[DFT-PBEsol] Mg2V3O8 in C2/m, (100) surface, 14.6 Å film: work function = 3.04 eV